Simulation summary

formula & space group & case & measured & functional & remark & result \\
\hline
SrFe$_{2}$ZrO$_{6}$ & P4/mmm, #123 & - & - & r²SCAN & - & magnetic moment 0.51 μB/atom \\
Mo$_{2}$Co$_{2}$NiSi$_{4}$ & P3m1, #156 & (0001) plane strained biaxially by -3% & - & PET-MAD-S 1.6 (machine-learned potential) & - & energy relative to the unstrained cell 29.00 meV/atom; mean in-plane stress, positive in tension -11.59 GPa \\
alpha-cristobalite silica & P4$_{1}$2$_{1}$2, #92 & at a pressure of 6 GPa & - & Vashishta (force field) & doubtful: it relaxed to a cell whose proportions differ from the given one's by over 8% & lowest optical phonon at the zone centre (negative if imaginary) 91.73 cm⁻¹ \\
HfSeS & P$\bar{3}$m1, #164 & - & - & PBE+D3(BJ) & - & elastic constant C33 45.19 GPa; elastic constant C44 13.01 GPa; Poisson's ratio (Hill average) 0.209 \\
TiNbAlC & P$\bar{3}$m1, #164 & under uniaxial strain of +2.4% in the [1$\bar{1}$00] direction & - & GGA-PBE & doubtful: the k-mesh, or the interpolation on it, may be too coarse & density of states within about 0.2 eV of the Fermi level 0.326 states/eV per atom \\
Ba$_{2}$ZrPbO$_{6}$ & Fm$\bar{3}$m, #225 & (001) plane strained biaxially by -1% & - & GGA-PBE & doubtful & hole mass (harmonic mean over directions) 1.282 m_e \\
ferroelectric lithium tantalate & - & - & C44 = 96.8 GPa (single crystal, 298 K, constant field), Poisson's ratio = 0.207 (trigonal, 298 K, Hill average of measured adiabatic single-crystal elastic constants), longitudinal speed of sound = 6.19 km/s (acoustic velocity for backward Brillouin scattering), transverse speed of sound = 3.514 km/s (trigonal, 298 K, Hill average of single-crystal elastic constants), Debye temperature = 527.6 K (trigonal, 298 K, from elastic constants, Hill average of measured adiabatic single-crystal elastic constants) & GGA-PBEsol & - & elastic constant C44 92.37 GPa; Poisson's ratio (Hill average) 0.219; longitudinal speed of sound in a polycrystal 5.748 km/s; transverse speed of sound in a polycrystal 3.449 km/s; elastic Debye temperature 518.7 K \\
Mo$_{2}$ZrN$_{3}$ & P$\bar{3}$m1, #164 & (0001) plane strained biaxially by -1% & - & PET-MAD-S 1.6 (machine-learned potential) & - & volume 10.5 Å³/atom \\